First-principles data

r2SCAN meta-GGA gives Li₂B₁₂H₁₂ [#14] an electron mass (at 2° from the normal to the ab plane) of 0.47 m_e, an electron mass (along b) of 0.56 m_e and an electron mass (at 2° from a) of 0.59 m_e.

r2SCAN+rVV10 gives CuC₁₀O₂N₂H₈S₂ [#2] an elastic constant (C24) of 1.7 GPa, an elastic constant (C25) of -2.6 GPa, an elastic constant (C26) of 0.0 GPa, an elastic constant (C34) of 2.6 GPa, an elastic constant (C35) of -4.9 GPa and an elastic constant (C36) of -3.4 GPa.